First-principles data

r²SCAN+rVV10 predicts that Sr2RhPt3Bi4 [P-4m2] has an interband ε2 (3 eV) of 10 and an interband ε2 (5 eV) of 8.4.
r²SCAN gives La2C2F [C2/c] an interband ε2 (3 eV) of 4.6 and an interband ε2 (5 eV) of 5.0.
r²SCAN gives Nb4Mo3Re [Pmmm] an interband ε2 (0.5 eV) of 45, an interband ε2 (0.75 eV) of 34, an interband ε2 (1 eV) of 32, an interband ε2 (1.25 eV) of 34, an interband ε2 (1.5 eV) of 28 and an interband ε2 (2 eV) of 20.
r²SCAN+rVV10 gives AgHg2GaSe4 [I-42m] an interband ε2 (0.5 eV) of 2.6, an interband ε2 (0.75 eV) of 2.6, an interband ε2 (1 eV) of 2.7, an interband ε2 (1.25 eV) of 2.7, an interband ε2 (1.5 eV) of 2.9 and an interband ε2 (2 eV) of 4.8.
r²SCAN gives MgPdInSn [P3m1] an interband ε2 (0.5 eV) of 11, an interband ε2 (0.75 eV) of 14, an interband ε2 (1 eV) of 8.3, an interband ε2 (1.25 eV) of 25, an interband ε2 (1.5 eV) of 32 and an interband ε2 (2 eV) of 30.
r²SCAN+rVV10 gives Hf2CBi2 [R-3m] an interband ε2 (0.5 eV) of 22, an interband ε2 (0.75 eV) of 17, an interband ε2 (1 eV) of 18, an interband ε2 (1.25 eV) of 14, an interband ε2 (1.5 eV) of 16 and an interband ε2 (2 eV) of 20.
r²SCAN gives La2Pd6AuB [C2/m] an interband ε2 (0.5 eV) of 69, an interband ε2 (0.75 eV) of 43, an interband ε2 (1 eV) of 26, an interband ε2 (1.25 eV) of 23, an interband ε2 (1.5 eV) of 24 and an interband ε2 (2 eV) of 16.
r²SCAN predicts that SrRh2Ga9 [P6/mmm] has an interband ε2 (3 eV) of 16 and an interband ε2 (5 eV) of 7.4.
r²SCAN predicts that TiZn [Pmma] has an interband ε2 (3 eV) of 13 and an interband ε2 (5 eV) of 5.6.
r²SCAN predicts that Rh2ZrSn [I4/mmm] has an interband ε2 (3 eV) of 16 and an interband ε2 (5 eV) of 14.
r²SCAN predicts that Mg2CuZn [P4/mmm] has an interband ε2 (0.5 eV) of 51, an interband ε2 (0.75 eV) of 33, an interband ε2 (1 eV) of 29, an interband ε2 (1.25 eV) of 53, an interband ε2 (1.5 eV) of 50 and an interband ε2 (2 eV) of 13.
r²SCAN predicts that PdGa3Sn [P21/m] has an interband ε2 (0.5 eV) of 104, an interband ε2 (0.75 eV) of 78, an interband ε2 (1 eV) of 75, an interband ε2 (1.25 eV) of 58, an interband ε2 (1.5 eV) of 51 and an interband ε2 (2 eV) of 36.